DFT results

crystal; space group; case; theory; result
Sc3InGaN5; Cm; -2.4% biaxial strain in the (001) plane; PBEsol; "lattice constant a 10.23 Å; lattice constant b 3.085 Å; lattice constant c 7.747 Å; density 5.948 g/cm³; mean distance to the nearest neighbour 2.148 Å; shortest distance from Sc to its first shell of neighbours 2.133 Å"
Cu6CSe; P-6m2; at 12 GPa; PBEsol; "lattice constant a 3.898 Å; lattice constant c 6.930 Å; density 8.600 g/cm³; mean distance to the nearest neighbour 2.128 Å; mean distance from the Cu site to its first shell of neighbours 2.310 Å"